Si(100)-(2×1), with one H on each dimer atom, reaction Mo(MeCp)(CO)2(NO) → Mo(MeCp)(CO)(NO)* + CO (Mo(MeCp)(CO)2(NO) = dicarbonyl(methylcyclopentadienyl)(nitrosyl)molybdenum), 1.18 nm² cell
functional: HSE06-D3(BJ)//r2SCAN+rVV10
remark: r2SCAN+rVV10 missed its lab check on barriers
E_a from the adsorbed state: 1.50 eV
saddle-point energy relative to the isolated reactants: 0.80 eV

solution-phase reaction H2O2 + Sc(OH)2(NHSc(OH)2(H2O))(H2O) → Sc(OH)2(OOH)(H2O) + Sc(OH)2(NH2)(H2O) (H2O solvent), undissociated species, c = 1 mol/L, pure H2O as implicit solvent only
functional: LC-ωPBE-D3(BJ)/SMD//B3LYP-D4
remark: checked against only a few measurements
reaction Gibbs energy Δ_rG at 25 °C: -54.5 kJ/mol

TiN (100), bare, reaction Ru(dmbd)(CO)3 → Ru(CO)3* + dmbd* (Ru(dmbd)(CO)3 = tricarbonyl(2,3-dimethylbutadiene)ruthenium) at a full inhibitor layer of pyridine (bound by pyridine → C5H4N* + ½ H2; 4.5 per nm²), 1.78 nm² periodic slab, gas held at 10 Pa
functional: transition-state theory on rev-vdW-DF2//r2SCAN+rVV10
remark: not checked against measurements; from a constrained structure, not a true saddle; its electronic state is in doubt; with estimated vibrations
Arrhenius parameter E_a for the rate constant from the adsorbed state at 250 °C: 6.21 eV
log10 of the surface reaction rate constant relative to the adsorbed state, k in s⁻¹, T = 250 °C: -48.7

a-SiO2 with F coverage of 4.1 nm⁻², C atom (bonded to H, C and N; one of 2 alike) of intact adsorbed imidazole, coverage = 0.69/nm2
functional: r2SCAN on r2SCAN+rVV10 geometries
remark: one small patch, and a learned potential made the glass; the surface is metastable, as it has a lower form
ground-state Bader charge of C: 0.36 e
q_Bader(C) with the core hole (hole charge included): -0.78 e
increase in the adsorbate's Bader electron population with the core hole (an overestimate of the charge transfer): 0.13
highest minus lowest initial-state C 1s core-level shift (CLS) among like atoms: 0.15 eV

bare Ta(110)
functional: r2SCAN+rVV10
workfunction: 4.98 eV

gas-phase reaction HfCl3(NHtBu) → HfCl3(NH2) + Me2C=CH2
functional: CCSD(T)//PBE0-D3(BJ)
remark: not checked against measurements
reaction enthalpy change, ΔH_rxn (298 K): 77.7 kJ/mol

fluorine incorporated in place of oxygen in an amorphous In-Ga-O network (In-to-Ga ratio of 1 to 1), on a host O site, original nearest neighbours Ga (1.84 Å), Ga (1.85 Å) and In (2.18 Å)
functional: DFT-r2SCAN
remark: a learned potential made the glass; not checked against measurements; one site in one model
O vacancy filling energy relative to ½F2 (q = 0 empty, q = +1 filled, E_F at the CBM, negative if exothermic): -4.27 eV
O vacancy filling energy relative to ½F2 (q = +2 empty, q = +1 filled, E_F at the CBM, negative if exothermic): -4.58 eV

reaction Ni(tmeda)* → Ni(CH3N(CH3)CH2CHN(CH3)CH3)* + H* on Si-terminated NiSi2(111), tmeda: tetramethylethylenediamine
functional: harmonic transition-state theory on optB88-vdW//rev-vdW-DF2
remark: the same calculation in rev-vdW-DF2 missed its lab check on barriers
log10 k_fwd (s⁻¹) at 200 °C: 1.5
log10 k_fwd (s⁻¹) at 300 °C: 3.8
log10 k_fwd (s⁻¹) at 400 °C: 5.4
log10(k_rev/s⁻¹) at 300 °C, per site at unit coverages: 4.1

aqueous Si(OH)3-OSi(OH)3 + HCl reaction (Si–O cleavage, SiO2 cluster model), extra explicit H2O: 3, etchant: 1 mol/L, preassociated, mechanism: associative
functional: ωB97M-V/C-PCM//B3LYP-D4
remark: this method missed its lab check
Gibbs energy of activation at 25 °C taken as the largest increase from the reactants or any preceding minimum: 76.5 kJ/mol
log10 of the Eyring rate constant per bond (s⁻¹) at 25 °C and 1 M preassociated etchant: -0.6

HfO2 (amorphous), reaction Hf-O + NH3 → Hf-NH2 + H-O of one molecule with one Hf-O bond, representative scissile bond of 2.25 Å, attacked Hf center 6-fold coordinated by O, departing O 3-fold by Hf, angled 106° and 140° from that bond
functional: PBE0-D3(BJ) on r2SCAN+rVV10 geometries
remark: barely checked against measurements; a learned potential made the glass; other bonds change too; probably about 0.2 eV too low, to judge by coupled cluster on molecules; the search is unsure in glasses with a metal; includes the molecule's move from another atom, where it may react more easily; the attacked bond doesn't fully break
ΔE‡ relative to the molecule's lowest minimum beside the bond: 1.84 eV

P substituting for Si at the coincidence interface of Si-terminated CoSi2(111) with Ru(0001), one solute atom per 0.86 nm², matched at 7:13 surface cells, rotated by 5.2°, Ru strained by 2% and 2%
functional: DFT-r2SCAN
remark: not checked against measurements; an idealized interface, with no sites tried inside the Ru
solute binding energy at the most stable site relative to a substitutional site in bulk CoSi2, negative if bound: -0.41 eV

(0001) surface of ruthenium with one adatom, reaction Ru* + 2 HCl(g) + CO(g) → RuCl2(CO)(g) + H2(g) at the added Ru atom (originally bonded to 3 Ru), lateral cell area of 1.57 nm²
functional: r2SCAN+rVV10
remark: not checked against measurements; another spin state is close in energy
overall ΔE per removed atom: -0.53 eV

Si(001)-(2×1):H with a single Ge atom directly beneath the reaction site, reaction SiCl2(g) + H* → SiHCl2* (insertion in a surface bond) at a surface Si atom, 2.36 nm² slab cell
functional: r2SCAN+rVV10
ZPE(TS) − ZPE(adsorbed state): -0.02 eV
ZPE correction to the apparent activation barrier, measured from the separated reactants: 0.00 eV
ΔE_ZPE of adsorption, prior to reaction: 0.01 eV
ZPE(product) − ZPE(separated reactants): 0.07 eV

perovskite NaTaO3, (001) film at -3% biaxial strain, space group Pna21
functional: r2SCAN+rVV10
remark: not checked against measurements
average length of the bonds to sodium: 2.426 Å
smallest nearest-neighbor distance around Na: 2.270 Å
effective coordination number of Na: 6.9
largest sodium shift from the ideal position: 0.17 Å
average length of the bonds to tantalum: 1.962 Å
smallest nearest-neighbor distance around Ta: 1.939 Å

cubic zinc telluride, point defect Zr_Zn, growth conditions chosen to minimise the dopant's formation energy, chemical potentials of -1.23 eV (Zr) and -0.08 eV (Zn) referenced to the elements
functional: r2SCAN+rVV10 with HSE06 band edges
remark: not checked against measurements
energy of formation for net charge -4 with the electron chemical potential at the VBM: 12.16 eV
defect formation enthalpy with the Fermi energy at midgap: 2.13 eV

HfAl2O5 (amorphous), reaction Hf-O + H2O → Hf-OH + H-O of one molecule with one Hf-O bond, one 2.07 Å bond, chosen for its low-lying saddle point, between the attacked Hf (bonded to 7 O) and the leaving O (bonded to 2 Al and 1 Hf, at 103° and 104° to the bond)
functional: transition-state theory on r2SCAN+rVV10
remark: not checked against measurements; a learned potential made the glass; other bonds change too; the search is unsure in glasses with a metal; the attacked bond doesn't fully break; no tunnelling or back reaction
intrinsic rate constant at 400 °C with the molecule in place at the bond (log10 of the value in s⁻¹): 10.6
intrinsic rate constant at 900 °C with the molecule in place at the bond (log10 of the value in s⁻¹): 11.7

the gas-phase dissociative ionization e⁻ + GaMe2(tBu) → GaMe(tBu)⁺ + CH3 + 2 e⁻
functional: B2GP-PLYP-D3(BJ)//ωB97X-D3(BJ)
remark: not checked against measurements
thermodynamic threshold energy at 0 K: 8.82 eV

the gas-phase dissociative electron attachment e⁻ + AlH2(OSiMe3) → AlH(OSiMe3) + H⁻
functional: r2SCAN-D4//ωB97X-D3(BJ)
remark: not checked against measurements
thermodynamic threshold energy at 0 K: 2.71 eV

the aqueous half-reaction [Pt(OH)2(H2O)4]²⁺ + 2 e⁻ ⇌ [Pt(OH)2(H2O)2] + 2 H2O
functional: DLPNO-CCSD(T)/CBS//B3LYP-D4 plus ωB97M-V/SMD solvation with no outer waters and a literature proton hydration energy
remark: the same calculation in ωB97M-V/SMD missed its lab check; the method's mean absolute error on like measurements is 0.29 V
standard redox potential (vs. SHE): 1.21 V

prereaction complex for gas-phase formation of RhH(NH2)Cl(PF3) from RhCl(PF3) and NH3 by oxidative addition (OA), on the triplet surface
functional: r2SCAN-D4//ωB97X-D3(BJ)
remark: not checked against measurements
relative enthalpy ΔH at 298 K (isolated reactants taken as zero): -101.2 kJ/mol

one excess Sn atom in organosilicate low-k dielectric (SiCOH) with 1/4 of bridges as CH2, defect charge 0, ensemble average over cells
functional: r2SCAN+rVV10 on r2SCAN geometries
remark: not checked against measurements; the glass is a bond-switching model
energy barrier to migrate 10 Å from the most stable site: 2.32 eV

amorphous indium zinc oxide with an atomic In:Zn ratio of 1:3, Zn atom (bonded to 4 O; 3.54 Å from the defect) at an O vacancy holding two H (charge +2; as one H on metal and a hydroxyl; the missing O was bonded to 1 In and 3 Zn; nearest metals Zn at 1.9 Å, Zn at 1.9 Å, In at 2.4 Å, Zn at 2.5 Å and Zn at 3.0 Å)
functional: DFT-r2SCAN
remark: not checked against measurements; a learned potential made the glass; without the cell's charged background, about 0.2 eV higher per unit of positive charge; with the core hole its sign may differ
initial-state Zn 1s core-level shift (CLS) from the mean Zn binding energy in the defect-free film: -0.21 eV
initial-state Zn 1s core-level binding energy shift relative to the same atom in the defect-free structure: 0.01 eV

IGZO (P2/m), Vac_Ga-Sn_In pair, cation-ordered supercell, global-minimum configuration found per charge state
functional: HSEsol
remark: the supercell may bias an open shell's anisotropy; not checked against measurements
minimum eigenvalue of the elastic dipole tensor P(q = -1), electron chemical potential at the VBM (positive for a defect that expands the host): -0.1 eV
median eigenvalue of P_ij for q = -1 and E_F = E_v (positive = lattice expansion): 3.8 eV
maximum eigenvalue of the elastic dipole tensor P_ij for q = -1 and E_F = E_VBM (positive = expansive): 6.0 eV

NH2/H-terminated AlN(10-10) (one NH2 on each surface Al, one H on each surface N), band of the symmetric N-H stretch of NH2 bonded to Al and Hf (one mode per cell) at the reacting site after the step N-H* + HfCl4 → N-HfCl3* + HCl, lateral cell size 0.9 nm²
functional: DFT-PBEsol
remark: not checked against measurements; the product may have lower forms; rough, from few k-points
per-cell infrared absorption intensity summed over x and y in the surface plane: 3.6 km/mol